Simulation summary

amorphous Al2O3 with 7.2 OH per 100 Å² of surface, reaction [C6H5S]* + MoO2Cl2 → Cl* + [C6H5S]MoO2Cl at a full inhibitor layer of benzenethiol (bound by PhSH + OH* → C6H5S* + H2O; 2.7 per nm²), less one molecule per cell,, 1.11 nm² supercell; rev-vdW-DF2//r2SCAN+rVV10 (remark: not checked against measurements; from a constrained structure, not a true saddle; one patch of a glass that a learned potential made; the slab has a lower form; the true top may be higher); ΔE‡ relative to the separated reactants -0.51 eV; reaction barrier from the adsorbed state 0.67 eV
amorphous Si3N4 with 4.3 NH2 and 4.3 NH per nm², reaction N-H* + MoCl5 → N-MoCl4* + HCl at a full inhibitor layer of benzenethiol (bound by PhSH + NH2* → C6H5S* + NH3; 3.4 per nm²), less one molecule per cell,, 1.16 nm² cell; optB88-vdW//r2SCAN+rVV10 (remark: not checked against measurements; from a constrained structure, not a true saddle; its edge-sharing tetrahedra may be unusually reactive; one patch of a glass that a learned potential made; the slab has a lower form); ΔE‡ relative to the separated reactants -0.93 eV; reaction barrier from the adsorbed state 0.47 eV; ETS(inhibited) − ETS(uninhibited), each at its best site 0.09 eV